{"formula": "O20Sb12Ti", "sg": "I23", "xc": "r²SCAN, without spin-orbit coupling, over all directions", "conduction-band effective mass [m_0]": 1.00}
{"formula": "GeIBr", "sg": "R-3m", "xc": "r²SCAN, without spin-orbit coupling", "conduction-band effective mass [m_0]": 0.39}
{"formula": "orthorhombic sodium metatantalate", "sg": "Pnma", "case": "carriers: electrons", "xc": "HSE06 with spin-orbit coupling where it matters, over all directions", "conduction-band effective mass [m_0]": 0.54}
{"formula": "Br6NiSn", "sg": "P-31c", "xc": "HSE06 with spin-orbit coupling where it matters, over all directions", "remark": "without spin-orbit coupling", "conduction-band effective mass [m_0]": 1.26}
{"formula": "O8SnTi3", "sg": "Immm", "xc": "r2SCAN meta-GGA", "conduction-band effective mass [m_0]": 1.05}
{"formula": "Si2Se", "sg": "Ama2", "xc": "HSE06 with spin-orbit coupling where it matters, over all directions", "conduction-band effective mass [m_0]": 0.26}
{"formula": "bixbyite diindium trioxide", "sg": "Ia-3", "xc": "r²SCAN, without spin-orbit coupling, over all directions", "conduction-band effective mass [m_0]": 0.21, "experiment": "electron mass = 0.3 m_e (cubic)"}
{"formula": "Al(NO3)3·6H2O", "sg": "C2/c", "xc": "r2SCAN meta-GGA", "conduction-band effective mass [m_0]": 11.79}
{"formula": "Sr4Bi2O", "sg": "I4mm", "xc": "r²SCAN+rVV10, without spin-orbit coupling, over all directions", "conduction-band effective mass [m_0]": 0.26}
{"formula": "Ag2CdS4Si", "sg": "Pmn21", "xc": "HSE06 with spin-orbit coupling where it matters, over all directions", "conduction-band effective mass [m_0]": 0.24}
{"formula": "defect chalcopyrite ZnGa2S4", "sg": "I-4", "xc": "HSE06 with spin-orbit coupling where it matters, over all directions", "conduction-band effective mass [m_0]": 0.26}
{"formula": "Ra2PrInTe5", "sg": "Cmc21", "xc": "r²SCAN+rVV10, without spin-orbit coupling", "conduction-band effective mass [m_0]": 0.25}